Simulation summary

We ran DFT-r2SCAN on ordered CdTe$_{0.25}$S$_{0.75}$ (space group P-43m) and found that its highest phonon frequency at q = 0 for the cell used in the calculation is 263.3 cm^-1 and its mixing energy relative to CdTe and CdS in the F-43m structure is 32.00 meV atom⁻¹. When ordered BeS$_{0.5}$Se$_{0.5}$ (space group P-4m2) ([110] axis strained uniaxially by -1.6%) is calculated with TASK, the calculated VBM–CBM gap is 3.59 eV.